Formula & Symmetry & Method & ΔE(VB1–VB2) [eV] \\
\hline
BaErLiS$_3$ & Cmcm & r2SCAN meta-GGA & 0.00 \\
Al$_2$O$_9$P$_2$Rb$_2$ & P-1 & r2SCAN meta-GGA & 0.01 \\
C3H3F3LiNO3S & P21/c & r2SCAN+rVV10 & 0.00 \\
Ag$_2$O$_3$Ti & C2/c & r2SCAN meta-GGA & 0.00 \\
Ag$_3$Cl$_2$F & Cmc2$_1$ & r2SCAN meta-GGA & 0.00 \\
C$_{14}$H$_{15}$N$_3$ & Cc & r2SCAN+rVV10 & 0.00 \\
ordered CdTe$_{0.5}$Se$_{0.5}$ & R3m & r2SCAN+rVV10 & 0.00 \\
F$_5$Ta & Pnma & r2SCAN+rVV10 & 0.00 \\